First-principles data

We ran r2SCAN on MgZn3S2Se2 (R3m, no. 160) (-1% [0001] uniaxial strain) and found that its mean transverse strain ε_trans is 0.258 %. We ran r2SCAN+D3(BJ) on SeS2 (C2, no. 5) (+1% [010] uniaxial strain) and found that its mean transverse strain ε_trans is -0.344 %.